- FeS (P4/nmm, No. 129), two-dimensional structure, 2L: DFT (LDA) (remark: doubtful) density of states within about 0.2 eV of the Fermi level 0.496 states/eV per atom
- MnP-type NiSi (Pnma, No. 62), (100) surface plane, film 10.3 angstroms in thickness: DFT (PBEsol) density of states within about 0.2 eV of the Fermi level 0.416 states/eV per atom
- Co2B (I4/mcm), (101) surface, 6.4 Å film: DFT (PBEsol) density of states within about 0.2 eV of the Fermi level 1.225 states/eV per atom, spin polarisation near the Fermi level -58.95 %, largest spin moment on one atom 1.239 μB
- CdPtHf4, (100) surface slab, approximately 12 Å in thickness, {001}-oriented in the parent tetragonal frame, niobium in place of the outermost hafnium: DFT (r2SCAN) density of states within about 0.2 eV of the Fermi level 0.997 states/eV per atom
- Ag, (001) surface slab, thickness ~8 Å, Co replacing the outermost Ag atoms: DFT (PBEsol) density of states within about 0.2 eV of the Fermi level 1.617 states/eV per atom, spin polarisation near the Fermi level -82.39 %, largest spin moment on one atom 1.924 μB
- CoFe3 (Immm, No. 71): DFT (LDA) density of states within about 0.2 eV of the Fermi level 0.482 states/eV per atom, mean Fermi velocity 4.624 10⁵ m/s, spin polarisation near the Fermi level -23.46 %, largest spin moment on one atom 2.650 μB
- MoHfCN (P3m1, No. 156), (11-20) surface plane, film 8.9 angstroms in thickness: DFT (PBEsol) density of states within about 0.2 eV of the Fermi level 0.588 states/eV per atom
- PtNi (R-3m, No. 166), (10-10) surface plane, film 5.4 angstroms in thickness: DFT (PBEsol) density of states within about 0.2 eV of the Fermi level 1.619 states/eV per atom, spin polarisation near the Fermi level -58.75 %, largest spin moment on one atom 0.904 μB
- Ti2SeS (Imm2, No. 44), (100) surface plane, film 4.9 angstroms in thickness: rev-vdW-DF2 density of states within about 0.2 eV of the Fermi level 0.862 states/eV per atom
- VTaC2 (P4/mmm, No. 123), (110) surface plane, film 4.3 angstroms in thickness: DFT (r2SCAN) density of states within about 0.2 eV of the Fermi level 0.448 states/eV per atom
- Os2LaSi2 (I4/mmm, No. 139), (100) surface plane, film 8.4 angstroms in thickness: WC density of states within about 0.2 eV of the Fermi level 0.850 states/eV per atom
- Hf2SSeTe2 (Pm, No. 6): rev-vdW-DF2 density of states within about 0.2 eV of the Fermi level 0.189 states/eV per atom
- Fe (Fm-3m), (110) surface, 12.0 Å film: DFT (PBEsol) (remark: doubtful) density of states within about 0.2 eV of the Fermi level 1.870 states/eV per atom
- Al2CuS4 (R3m, No. 160), two-dimensional structure, 1 ML: DFT (LDA) density of states within about 0.2 eV of the Fermi level 0.359 states/eV per atom
- Mn2P2As3Cl3 (P31m, No. 157), two-dimensional structure, 1 ML: DFT (PBE) density of states within about 0.2 eV of the Fermi level 0.285 states/eV per atom, spin polarisation near the Fermi level 100 %, largest spin moment on one atom 3.754 μB
- rock-salt ZrN (Fm-3m): DFT (LDA) density of states within about 0.2 eV of the Fermi level 0.324 states/eV per atom, mean Fermi velocity 10.43 10⁵ m/s